Relaxed structures from a DFT study of a regular Si-Si bond near the interface of SiO2 on relaxed Si0.25Ge0.75(001)

They can include metastable forms and reference structures, such as a clean host or a free molecule. Learned potentials proposed many of the starting structures, and made any amorphous part.

A reaction's end (FGe70H5O72Si66), relaxed in r2SCAN:
214
Lattice="11.2212 0 0 0 11.2212 0 0.0683 0.5976 30.4881" pbc="T T T"
O 10.67 5.499 0.06
H 2.68 8.474 0.063
O 11.139 0.341 0.352
O 3.597 11.098 0.448
Ge 6.644 1.235 0.478
Si 4.433 4.868 0.518
Ge 1.627 7.475 0.528
O 5.435 9.313 0.452
Si 1.003 1.483 0.817
Si 7.098 6.605 0.81
Si 10.06 10.419 0.833
Si 9.726 4.481 0.899
H 6.118 5.437 1.055
Si 5.907 8.418 1.739
Si 2.792 0.384 1.817
Ge 5.597 3.054 1.826
Ge 2.731 5.793 1.927
Ge 8.31 0.24 2.017
Ge 0.084 8.712 1.983
Ge 11.077 3.003 2.131
Ge 8.557 5.785 2.404
Ge 4.279 7.244 3.23
Ge 4.198 1.661 3.302
Ge 7.055 9.864 3.342
Ge 1.596 10.064 3.323
Ge 1.394 4.396 3.421
Ge 9.694 1.603 3.524
Ge 7.021 4.258 3.495
Ge 9.968 7.344 3.529
Ge 5.595 0.133 4.689
Si 2.93 8.634 4.723
Ge 0.039 0.161 4.756
Si 2.841 3.015 4.769
Ge 5.587 5.778 4.752
Si 8.485 8.652 4.849
Si 8.414 2.991 4.947
Ge 0.055 5.811 4.88
Ge 1.44 1.614 6.144
Ge 7.06 7.194 6.14
Si 4.234 9.998 6.14
Ge 7.007 1.53 6.183
Si 4.201 4.391 6.158
Si 9.831 4.401 6.219
Ge 1.524 7.251 6.162
Si 9.868 10.009 6.19
Ge 2.847 0.167 7.545
Ge 5.636 8.623 7.535
Ge 8.472 0.162 7.582
Ge 0.024 3.005 7.57
Ge 5.596 2.985 7.552
Ge 2.862 5.791 7.58
Ge 8.444 5.788 7.59
Ge 0.043 8.615 7.571
Ge 4.209 1.595 9.004
Ge 9.85 1.597 9.004
Ge 1.447 4.38 8.998
Ge 7.048 4.351 8.996
Ge 4.246 7.22 8.99
Ge 9.837 7.213 9.004
Ge 1.462 9.991 9.012
Ge 7.06 9.978 8.992
Si 2.846 3.009 10.394
Si 8.473 2.987 10.388
Ge 5.619 5.77 10.391
Ge 11.221 5.755 10.401
Si 2.865 8.599 10.398
Si 8.44 8.608 10.389
Ge 0.03 11.391 10.422
Ge 5.641 11.394 10.4
Si 9.811 9.974 11.742
Ge 1.471 1.626 11.8
Ge 7.087 1.611 11.79
Si 9.827 4.343 11.78
Si 4.213 4.379 11.768
Ge 1.456 7.168 11.758
Ge 7.042 7.197 11.772
Si 4.246 9.976 11.758
Ge 8.431 5.737 13.146
Ge 11.184 8.553 13.087
Ge 11.246 3.019 13.218
Ge 5.658 3.064 13.159
Ge 2.827 5.724 13.205
Ge 5.594 8.582 13.189
Ge 2.911 11.396 13.153
Ge 8.487 11.374 13.184
Ge 1.396 9.964 14.416
Ge 4.346 1.614 14.578
Ge 9.846 1.607 14.633
Ge 9.843 7.096 14.556
Ge 4.145 7.192 14.632
Ge 7.093 9.924 14.58
Ge 1.451 4.349 14.73
Ge 7.004 4.468 14.679
Si 8.513 8.528 15.936
Si 2.667 8.599 15.915
Si 2.886 2.874 16.044
Si 8.431 3.024 15.983
Ge 0.085 11.35 15.951
Ge 5.763 11.369 15.994
Ge 11.245 5.821 16.139
Ge 5.568 5.922 16.14
Ge 3.777 10.372 17.025
Si 2.045 0.858 17.12
Si 10.315 9.515 17.112
Si 7.222 1.551 17.335
Si 0.841 7.838 17.258
Si 4.271 4.296 17.379
Si 7.065 7.382 17.43
Ge 9.905 4.207 17.488
H 10.927 3.162 17.962
O 8.429 0.905 18.281
O 7.736 6.264 18.396
Si 5.555 2.665 18.536
O 3.303 5.079 18.498
O 6.498 8.544 18.461
H 3.979 10.017 18.495
O 9.899 9.941 18.653
O 1.866 0.793 18.781
O 1.033 7.709 18.908
O 4.371 1.608 18.976
Si 8.885 5.498 19.233
Si 9.013 11.085 19.377
O 0.895 5.218 19.643
Si 2.932 1.581 19.716
O 2.273 3.035 19.836
Si 2.383 4.618 19.753
O 9.948 6.613 19.768
O 6.247 3.167 19.912
Si 0.33 6.703 19.966
Si 6.662 9.157 19.955
O 7.709 10.381 20.039
O 9.968 0.617 20.47
O 8.167 4.826 20.532
O 5.216 9.686 20.492
Si 6.716 4.259 20.987
O 5.591 5.421 21.02
O 7.159 8.007 21.003
O 3.187 0.988 21.181
O 2.989 5.104 21.158
O 3.969 7.495 21.242
O 0.673 7.141 21.477
Si 4.23 5.964 21.687
Si 4.417 8.973 21.719
Si 10.557 11.457 21.943
O 3.114 9.802 22.169
O 10.044 9.944 22.163
O 0.947 11.438 22.177
O 6.825 3.486 22.389
Si 2.555 11.318 22.361
Si 6.936 7.982 22.613
O 5.527 8.759 22.911
O 9.916 1.233 23.036
Si 0.492 6.872 23.056
O 6.907 6.463 23.154
O 4.237 5.817 23.296
O 10.986 5.461 23.357
O 8.137 8.68 23.393
Si 9.665 9.132 23.496
O 10.746 7.975 23.708
O 3.107 0.595 23.797
O 1.914 6.926 23.802
Si 6.558 3.034 23.911
O 5.177 2.219 24.077
O 7.704 1.979 24.332
Si 9.315 1.942 24.356
O 9.825 3.45 24.382
Si 3.216 6.265 24.473
Si 10.125 4.99 24.644
Si 7.171 5.913 24.662
O 6.579 4.405 24.795
O 9.703 10.06 24.781
Si 4.082 1.328 24.867
O 8.772 5.848 24.857
O 2.864 4.954 25.334
O 3.912 7.383 25.403
O 9.785 1.209 25.723
O 3.157 2.358 25.695
O 6.507 6.971 25.707
O 4.769 11.518 25.93
O 10.994 5.154 25.991
Si 10.227 10.906 26.01
O 0.621 10.808 26.134
Si 3.267 3.805 26.386
Si 5.151 7.539 26.433
O 5.188 9.094 26.91
O 4.745 4.043 27.003
Si 4.509 10.545 27.22
O 9.581 10.283 27.36
O 2.901 10.431 27.39
Si 1.427 11.041 27.525
O 2.256 3.84 27.625
Si 10.772 5.111 27.584
O 4.917 6.578 27.712
O 1.344 1.39 27.855
O 9.26 5.583 27.954
O 11.001 3.601 28.163
Si 5.227 5.054 28.17
O 0.619 6.16 28.225
Si 1.226 2.892 28.407
O 6.813 4.825 28.393
O 5.054 11.152 28.641
Si 10.294 9.757 28.712
O 0.632 10.234 28.687
O 10.33 8.16 28.903
Si 8.111 5.48 29.084
Si 0.214 7.104 29.488
O 4.452 4.695 29.553
H 7.444 2.33 29.723
O 7.666 6.926 29.737
O 9.485 10.408 29.945
O 1.594 2.873 29.975
O 8.672 4.533 30.297
Si 5.122 11.345 30.275
F 4.627 6.995 30.357

A reaction's end (FGe70H5O72Si66), relaxed in r2SCAN:
214
Lattice="11.2212 0 0 0 11.2212 0 0.0683 0.5976 30.4881" pbc="T T T"
O 10.551 5.595 0.128
H 2.631 8.516 0.101
O 11.133 0.307 0.368
O 3.573 11.126 0.437
Ge 6.666 1.176 0.502
Ge 1.64 7.445 0.539
O 5.371 9.298 0.463
Si 4.787 4.837 0.72
Si 6.678 6.387 0.737
Si 0.966 1.482 0.806
Si 10.076 10.364 0.837
Si 9.633 4.503 0.901
Si 5.877 8.375 1.726
Si 2.756 0.373 1.815
Ge 5.654 2.939 1.924
Ge 2.895 5.823 1.885
Ge 8.335 0.189 2.03
Ge 0.066 8.642 2.003
Ge 11.052 3.038 2.104
Ge 8.3 5.746 2.336
Ge 4.162 1.603 3.328
Ge 1.45 4.406 3.339
Ge 4.294 7.266 3.294
Ge 7.04 9.826 3.329
Ge 1.569 10.031 3.323
Ge 9.837 7.27 3.448
Ge 9.706 1.599 3.514
Ge 6.996 4.19 3.593
Si 2.906 8.626 4.749
Ge 5.578 11.31 4.692
Ge 0.03 0.143 4.753
Si 2.819 3.004 4.761
Ge 5.56 5.747 4.8
Ge 0.021 5.783 4.785
Si 8.458 8.615 4.841
Si 8.429 2.94 4.987
Ge 1.428 1.598 6.141
Ge 1.466 7.224 6.127
Ge 6.99 1.488 6.192
Si 4.167 4.362 6.178
Si 9.851 4.379 6.207
Ge 7.049 7.169 6.156
Si 4.222 9.975 6.161
Si 9.848 9.983 6.176
Ge 2.838 0.158 7.55
Ge 5.621 8.595 7.549
Ge 0.021 2.985 7.576
Ge 5.583 2.96 7.556
Ge 2.812 5.772 7.567
Ge 8.452 5.765 7.583
Ge 0.022 8.596 7.563
Ge 8.456 11.346 7.586
Ge 4.199 1.577 9.014
Ge 9.835 1.574 8.998
Ge 7.044 4.332 8.988
Ge 1.431 4.361 9.01
Ge 4.215 7.194 8.982
Ge 9.827 7.196 9.008
Ge 1.448 9.972 9.003
Ge 7.046 9.951 9.004
Si 2.839 2.995 10.401
Si 8.464 2.969 10.386
Ge 11.209 5.74 10.408
Ge 5.605 5.751 10.379
Si 2.85 8.584 10.395
Si 8.43 8.587 10.396
Ge 5.633 11.376 10.407
Ge 11.24 11.373 10.417
Si 9.802 9.959 11.743
Ge 1.459 1.609 11.799
Ge 7.079 1.597 11.792
Si 9.815 4.326 11.781
Si 4.208 4.365 11.77
Ge 1.446 7.155 11.761
Ge 7.026 7.178 11.77
Si 4.234 9.96 11.759
Ge 8.419 5.722 13.146
Ge 11.177 8.543 13.09
Ge 11.239 3.006 13.219
Ge 5.652 3.052 13.162
Ge 2.822 5.713 13.204
Ge 5.585 8.569 13.189
Ge 2.903 11.384 13.153
Ge 8.481 11.364 13.185
Ge 1.388 9.956 14.419
Ge 4.339 1.602 14.58
Ge 9.841 1.598 14.636
Ge 9.833 7.086 14.552
Ge 4.138 7.183 14.633
Ge 7.084 9.917 14.579
Ge 1.448 4.338 14.729
Ge 6.996 4.457 14.683
Si 8.51 8.526 15.93
Si 2.663 8.593 15.915
Si 2.885 2.867 16.047
Si 8.428 3.018 15.986
Ge 0.083 11.345 15.956
Ge 5.758 11.363 16
Ge 11.242 5.816 16.133
Ge 5.564 5.918 16.141
Ge 3.771 10.365 17.031
Si 2.042 0.855 17.129
Si 10.312 9.508 17.111
Si 7.221 1.547 17.34
Si 0.838 7.833 17.254
Si 4.27 4.295 17.382
Si 7.06 7.389 17.423
Ge 9.904 4.208 17.485
H 10.923 3.164 17.968
O 8.428 0.9 18.285
O 7.739 6.278 18.39
Si 5.558 2.666 18.545
O 3.295 5.08 18.494
O 6.492 8.555 18.451
H 3.97 10.007 18.5
O 9.897 9.934 18.653
O 1.867 0.797 18.791
O 1.037 7.707 18.904
O 4.372 1.609 18.977
Si 8.889 5.51 19.223
Si 9.017 11.081 19.379
Si 2.936 1.586 19.721
O 0.89 5.221 19.654
O 2.279 3.042 19.847
Si 2.381 4.624 19.754
O 9.95 6.623 19.767
O 6.244 3.161 19.93
Si 6.659 9.16 19.947
Si 0.331 6.711 19.969
O 7.714 10.377 20.045
O 9.98 0.616 20.465
O 8.169 4.835 20.518
O 5.216 9.692 20.493
Si 6.723 4.27 20.984
O 5.59 5.426 21.013
O 7.149 7.997 20.986
O 3.202 1.001 21.188
O 2.987 5.125 21.153
O 3.978 7.509 21.276
O 0.676 7.163 21.476
Si 4.234 5.969 21.691
Si 4.43 8.991 21.735
Si 10.573 11.47 21.941
O 3.138 9.828 22.201
O 10.071 9.954 22.164
O 0.963 11.46 22.187
O 6.862 3.528 22.398
Si 2.572 11.345 22.379
Si 6.947 7.981 22.596
O 5.555 8.782 22.915
O 9.919 1.247 23.025
Si 0.532 6.909 23.062
O 6.896 6.468 23.151
O 4.241 5.79 23.299
O 11.06 5.486 23.383
O 8.172 8.65 23.358
Si 9.683 9.14 23.492
O 10.784 8.005 23.726
O 3.121 0.642 23.812
O 1.966 6.999 23.784
Si 6.583 3.07 23.915
O 5.198 2.26 24.054
O 7.733 2.023 24.346
Si 9.344 1.962 24.353
O 9.887 3.461 24.375
Si 3.238 6.293 24.468
Si 10.172 5.003 24.646
Si 7.207 5.927 24.651
O 6.592 4.432 24.817
O 8.806 5.853 24.811
O 9.655 10.072 24.775
Si 4.106 1.388 24.865
O 2.82 5.02 25.356
O 3.99 7.389 25.385
O 9.811 1.218 25.713
O 3.195 2.43 25.693
O 6.583 7.004 25.71
O 4.824 11.6 25.93
O 10.996 5.177 26.018
Si 10.225 10.904 25.995
O 0.617 10.77 26.091
Si 3.219 3.868 26.405
Si 5.233 7.616 26.386
O 5.238 9.169 26.847
O 4.663 4.171 27.069
Si 4.532 10.606 27.196
O 2.925 10.522 27.312
O 9.591 10.296 27.355
Si 1.427 11.043 27.474
O 2.184 3.848 27.619
Si 10.736 5.096 27.605
O 5.004 6.707 27.739
O 1.287 1.395 27.779
O 9.229 5.61 27.94
O 10.926 3.565 28.145
Si 5.256 5.146 28.2
H 3.571 7.327 28.244
O 6.816 4.769 28.319
O 0.589 6.073 28.323
F 2.802 7.876 28.285
Si 1.16 2.873 28.38
O 5.055 11.16 28.647
Si 10.325 9.756 28.692
O 0.66 10.243 28.658
O 10.37 8.158 28.857
Si 8.08 5.451 29.061
Si 0.196 7.092 29.524
O 4.519 5.014 29.631
H 7.425 2.328 29.749
O 7.518 6.841 29.731
O 1.553 2.832 29.94
O 9.509 10.379 29.936
O 8.67 4.491 30.245
Si 5.098 11.338 30.284

A reaction's end (FGe70H5O72Si66), relaxed in r2SCAN:
214
Lattice="11.2212 0 0 0 11.2212 0 0.0683 0.5976 30.4881" pbc="T T T"
O 10.669 5.534 0.089
O 3.507 0.125 0.333
O 11.095 0.348 0.356
Ge 6.686 1.18 0.491
Si 6.761 6.793 0.469
Ge 1.68 7.457 0.465
O 5.165 9.515 0.746
Si 0.915 1.53 0.819
Si 4.525 4.55 0.754
Si 10.073 10.374 0.831
Si 9.652 4.539 0.881
H 5.826 5.439 0.97
Si 2.728 0.433 1.784
Si 5.902 8.531 1.827
Ge 2.852 5.849 1.897
Ge 8.342 0.201 2.038
Ge 5.652 2.851 1.972
Ge 0.096 8.651 1.957
Ge 11.02 3.073 2.128
Ge 8.266 5.857 2.181
Ge 4.326 7.27 3.284
Ge 1.586 10.042 3.285
Ge 4.143 1.57 3.366
Ge 1.43 4.423 3.361
Ge 9.837 7.275 3.401
Ge 7.071 9.899 3.422
Ge 9.699 1.618 3.524
Ge 7.016 4.275 3.5
Ge 0.039 0.152 4.735
Si 2.913 8.637 4.726
Ge 5.575 0.114 4.753
Si 2.823 3.022 4.765
Ge 5.573 5.757 4.784
Ge 11.226 5.809 4.786
Si 8.5 8.625 4.845
Si 8.405 2.995 4.942
Ge 1.429 1.607 6.136
Ge 1.466 7.247 6.116
Ge 7.061 7.183 6.144
Ge 6.991 1.548 6.193
Si 4.179 4.38 6.173
Si 9.838 4.397 6.197
Si 4.216 9.97 6.173
Si 9.871 9.999 6.179
Ge 5.629 8.598 7.548
Ge 2.836 0.166 7.551
Ge 8.46 0.155 7.566
Ge 5.582 2.988 7.571
Ge 11.234 2.997 7.562
Ge 2.815 5.792 7.554
Ge 8.451 5.779 7.584
Ge 0.034 8.613 7.569
Ge 4.2 1.589 9.013
Ge 9.837 1.588 8.996
Ge 1.431 4.374 8.993
Ge 7.046 4.352 8.998
Ge 4.218 7.202 8.981
Ge 9.831 7.21 9.004
Ge 1.452 9.985 9.014
Ge 7.053 9.973 8.988
Si 2.835 3.007 10.393
Si 8.466 2.98 10.387
Ge 11.213 5.75 10.402
Ge 5.603 5.763 10.386
Si 2.857 8.593 10.397
Si 8.431 8.604 10.387
Ge 5.636 11.386 10.402
Ge 11.239 11.386 10.42
Si 9.802 9.969 11.743
Ge 1.46 1.622 11.797
Ge 7.081 1.605 11.792
Si 9.819 4.337 11.779
Si 4.205 4.372 11.77
Ge 1.449 7.162 11.76
Ge 7.027 7.194 11.765
Si 4.24 9.969 11.758
Ge 8.419 5.733 13.14
Ge 11.178 8.55 13.088
Ge 2.905 11.394 13.147
Ge 11.239 3.014 13.219
Ge 5.652 3.058 13.162
Ge 2.821 5.719 13.207
Ge 5.587 8.578 13.19
Ge 8.48 11.37 13.188
Ge 1.391 9.964 14.415
Ge 4.34 1.606 14.58
Ge 9.842 1.604 14.636
Ge 9.834 7.091 14.552
Ge 4.141 7.187 14.634
Ge 7.085 9.919 14.583
Ge 1.448 4.342 14.732
Ge 6.999 4.465 14.68
Si 8.509 8.524 15.935
Si 2.665 8.598 15.911
Si 2.885 2.868 16.048
Si 8.426 3.021 15.985
Ge 0.085 11.349 15.955
Ge 5.759 11.366 15.999
Ge 11.238 5.817 16.134
Ge 5.566 5.919 16.143
Ge 3.773 10.366 17.032
Si 2.044 0.855 17.133
Si 10.312 9.511 17.108
Si 0.838 7.834 17.247
Si 7.221 1.547 17.34
Si 4.273 4.29 17.382
Si 7.064 7.381 17.436
Ge 9.902 4.205 17.489
H 10.925 3.159 17.96
O 8.432 0.902 18.283
O 7.733 6.262 18.401
Si 5.557 2.66 18.548
O 3.299 5.079 18.491
O 6.502 8.545 18.467
H 3.979 10.005 18.499
O 9.9 9.936 18.65
O 1.868 0.797 18.795
O 1.034 7.707 18.896
O 4.373 1.604 18.991
Si 8.886 5.498 19.236
Si 9.019 11.082 19.378
O 0.891 5.218 19.64
Si 2.934 1.583 19.731
Si 2.383 4.624 19.75
O 2.283 3.042 19.848
O 9.949 6.615 19.767
O 6.256 3.158 19.923
Si 0.331 6.706 19.958
Si 6.667 9.158 19.961
O 7.717 10.381 20.044
O 9.982 0.611 20.468
O 8.171 4.826 20.538
O 5.223 9.691 20.5
Si 6.72 4.257 20.993
O 5.591 5.416 21.014
O 7.166 8.008 21.01
O 2.985 5.13 21.148
O 3.186 0.999 21.201
O 3.99 7.506 21.277
O 0.684 7.159 21.463
Si 4.237 5.965 21.691
Si 4.435 8.988 21.741
Si 10.564 11.454 21.945
O 3.134 9.817 22.197
O 10.05 9.94 22.162
O 0.953 11.436 22.198
O 6.829 3.497 22.402
Si 2.562 11.33 22.386
Si 6.949 7.985 22.62
O 5.556 8.788 22.924
O 9.91 1.23 23.03
Si 0.504 6.872 23.039
O 6.891 6.466 23.16
O 10.97 5.469 23.308
O 4.241 5.783 23.296
O 8.166 8.654 23.401
Si 9.687 9.127 23.498
O 10.782 7.984 23.712
O 3.106 0.612 23.826
O 1.922 6.893 23.79
Si 6.563 3.041 23.924
O 5.195 2.206 24.088
Si 9.332 1.946 24.357
O 7.721 2.002 24.351
O 9.864 3.446 24.375
Si 3.239 6.276 24.471
Si 10.136 4.996 24.612
Si 7.169 5.914 24.665
O 6.562 4.411 24.811
O 8.771 5.831 24.834
O 9.721 10.06 24.78
Si 4.086 1.346 24.893
O 3.941 7.445 25.333
O 2.926 5.006 25.403
O 9.806 1.209 25.719
O 3.179 2.403 25.704
O 6.52 6.977 25.717
O 11.028 5.188 25.941
Si 10.243 10.905 26.011
O 4.759 11.549 25.979
O 0.636 10.803 26.147
Si 3.286 3.829 26.436
Si 5.152 7.568 26.402
O 5.208 9.114 26.898
O 4.737 4.032 27.125
Si 4.513 10.546 27.249
O 9.59 10.286 27.359
O 2.907 10.413 27.418
Si 10.777 5.095 27.528
Si 1.438 11.038 27.541
O 2.244 3.853 27.648
O 4.844 6.598 27.656
O 1.378 1.389 27.859
O 9.261 5.571 27.864
O 10.976 3.567 28.07
Si 5.217 5.13 28.213
O 0.617 6.108 28.231
Si 1.2 2.892 28.392
O 6.798 4.892 28.41
Si 10.302 9.748 28.706
O 0.632 10.253 28.708
O 5.057 11.108 28.694
O 10.374 8.15 28.859
Si 8.152 5.501 29.034
Si 0.224 7.079 29.474
O 4.46 4.91 29.636
O 7.814 6.959 29.68
H 7.438 2.403 29.772
O 9.479 10.371 29.946
O 1.505 2.911 29.972
F 5.516 7.677 29.994
O 8.721 4.514 30.207
Si 5.044 11.424 30.31
H 2.774 9.077 30.476

A reaction's end (FGe70H5O72Si66), relaxed in HSE06:
214
Lattice="11.2212 0 0 0 11.2212 0 0.0683 0.5976 30.4881" pbc="T T T"
O 10.53 5.61 0.14
H 2.617 8.518 0.117
O 11.129 0.299 0.388
Ge 6.666 1.171 0.502
O 5.375 9.291 0.468
O 3.581 11.114 0.453
Ge 1.632 7.44 0.551
Si 4.787 4.841 0.737
Si 0.964 1.475 0.801
Si 6.678 6.382 0.759
Si 10.075 10.355 0.847
Si 9.628 4.507 0.913
Si 5.875 8.373 1.733
Si 2.753 0.371 1.817
Ge 5.654 2.933 1.927
Ge 2.892 5.824 1.897
Ge 8.331 0.187 2.033
Ge 0.062 8.637 2.017
Ge 11.058 3.039 2.104
Ge 8.3 5.744 2.356
Ge 4.157 1.605 3.332
Ge 1.452 4.404 3.347
Ge 4.291 7.27 3.3
Ge 7.04 9.823 3.335
Ge 1.568 10.032 3.328
Ge 9.704 1.601 3.513
Ge 9.835 7.272 3.463
Ge 6.99 4.182 3.599
Ge 5.575 11.309 4.691
Ge 0.028 0.145 4.753
Si 2.82 3.005 4.768
Ge 5.558 5.747 4.8
Ge 0.021 5.781 4.792
Si 2.906 8.63 4.754
Si 8.456 8.617 4.852
Si 8.43 2.938 4.992
Ge 1.426 1.598 6.144
Ge 1.467 7.225 6.13
Ge 6.988 1.485 6.193
Si 4.166 4.364 6.18
Si 9.85 4.378 6.21
Ge 7.046 7.167 6.16
Si 4.221 9.977 6.164
Si 9.848 9.986 6.178
Ge 5.62 8.596 7.55
Ge 2.838 0.159 7.552
Ge 0.02 2.986 7.578
Ge 5.583 2.962 7.555
Ge 2.813 5.774 7.569
Ge 8.452 5.765 7.585
Ge 0.021 8.598 7.563
Ge 8.456 11.347 7.587
Ge 4.198 1.581 9.015
Ge 9.834 1.576 8.999
Ge 7.044 4.332 8.989
Ge 1.431 4.362 9.011
Ge 4.213 7.197 8.983
Ge 9.826 7.199 9.009
Ge 1.448 9.973 9.005
Ge 7.047 9.951 9.004
Si 2.839 2.997 10.403
Si 8.464 2.971 10.386
Ge 11.209 5.743 10.407
Ge 5.605 5.753 10.378
Si 2.85 8.586 10.396
Si 8.429 8.588 10.398
Ge 5.633 11.378 10.406
Ge 11.241 11.376 10.417
Si 9.802 9.961 11.74
Ge 1.46 1.611 11.8
Ge 7.079 1.6 11.789
Si 9.815 4.33 11.778
Si 4.208 4.368 11.767
Ge 1.447 7.158 11.76
Ge 7.024 7.181 11.771
Si 4.234 9.961 11.756
Ge 8.419 5.724 13.143
Ge 11.177 8.546 13.087
Ge 11.238 3.011 13.216
Ge 5.653 3.055 13.157
Ge 2.824 5.717 13.203
Ge 5.582 8.574 13.189
Ge 2.906 11.385 13.151
Ge 8.482 11.366 13.18
Ge 1.39 9.957 14.417
Ge 9.832 7.091 14.549
Ge 4.34 1.605 14.575
Ge 9.839 1.601 14.631
Ge 4.135 7.189 14.637
Ge 7.085 9.921 14.575
Ge 1.447 4.345 14.724
Ge 6.997 4.457 14.68
Si 8.511 8.531 15.926
Si 2.657 8.597 15.918
Ge 0.087 11.351 15.944
Si 2.886 2.871 16.034
Si 8.429 3.018 15.983
Ge 5.76 11.37 15.994
Ge 11.239 5.822 16.126
Ge 5.569 5.919 16.135
Ge 3.77 10.375 17.023
Si 2.045 0.866 17.115
Si 10.313 9.519 17.1
Si 7.219 1.554 17.341
Si 0.828 7.838 17.254
Si 4.269 4.293 17.367
Si 7.068 7.386 17.418
Ge 9.913 4.204 17.476
H 10.932 3.158 17.956
O 8.414 0.913 18.299
O 7.762 6.276 18.37
Si 5.547 2.668 18.533
O 3.297 5.075 18.478
O 6.498 8.543 18.45
H 3.97 10.017 18.494
O 9.896 9.957 18.635
O 1.862 0.819 18.774
O 1.016 7.705 18.903
O 4.363 1.608 18.951
Si 8.893 5.497 19.215
Si 9.014 11.088 19.377
O 0.9 5.22 19.641
Si 2.935 1.593 19.708
Si 2.391 4.63 19.743
O 2.292 3.05 19.85
O 9.951 6.597 19.781
O 6.209 3.168 19.922
Si 6.662 9.156 19.941
Si 0.329 6.7 19.969
O 7.719 10.368 20.035
O 9.975 0.612 20.471
O 8.156 4.813 20.492
O 5.219 9.691 20.477
Si 6.713 4.262 20.975
O 5.596 5.427 21.032
O 7.147 8.003 20.986
O 2.998 5.143 21.133
O 3.205 1.004 21.17
O 3.994 7.518 21.287
O 0.675 7.143 21.478
Si 4.238 5.977 21.693
Si 4.44 9.005 21.729
Si 10.584 11.479 21.941
O 3.15 9.843 22.192
O 10.094 9.966 22.182
O 0.974 11.475 22.176
O 6.864 3.512 22.382
Si 2.58 11.357 22.367
Si 6.949 8 22.594
O 5.565 8.812 22.907
O 9.937 1.256 23.027
Si 0.527 6.902 23.064
O 6.89 6.493 23.158
O 4.221 5.792 23.297
O 8.176 8.67 23.343
O 11.058 5.482 23.394
Si 9.688 9.142 23.494
O 10.774 7.996 23.715
O 3.127 0.655 23.799
O 1.955 6.998 23.796
Si 6.592 3.065 23.901
O 5.225 2.232 24.048
O 7.756 2.044 24.34
Si 9.363 1.963 24.358
O 9.928 3.45 24.403
Si 3.231 6.296 24.473
Si 7.199 5.926 24.644
Si 10.173 5 24.656
O 6.576 4.433 24.79
O 8.794 5.827 24.801
O 9.654 10.049 24.792
Si 4.116 1.385 24.858
O 2.826 5.027 25.367
O 3.993 7.388 25.383
O 9.807 1.2 25.711
O 3.222 2.445 25.678
O 6.581 6.995 25.712
O 4.808 11.593 25.933
O 10.979 5.204 26.032
Si 10.22 10.891 26.003
O 0.61 10.754 26.097
Si 3.227 3.87 26.408
Si 5.234 7.613 26.384
O 5.236 9.165 26.844
O 4.659 4.176 27.091
Si 4.525 10.598 27.198
O 2.92 10.507 27.316
O 9.586 10.296 27.366
Si 1.424 11.034 27.473
O 2.183 3.833 27.611
Si 10.727 5.092 27.615
O 5.007 6.709 27.738
O 1.292 1.387 27.761
O 9.223 5.599 27.962
O 10.926 3.555 28.127
Si 5.255 5.154 28.215
O 6.811 4.769 28.339
O 0.577 6.057 28.346
H 3.603 7.325 28.267
Si 1.156 2.861 28.366
F 2.823 7.846 28.353
Si 10.325 9.755 28.698
O 0.655 10.249 28.662
O 5.045 11.148 28.65
O 10.377 8.158 28.852
Si 8.075 5.447 29.082
Si 0.186 7.089 29.534
O 4.523 5.037 29.646
H 7.425 2.324 29.748
O 7.511 6.833 29.753
O 1.537 2.812 29.927
O 9.515 10.369 29.946
O 8.665 4.489 30.264
Si 5.097 11.327 30.288
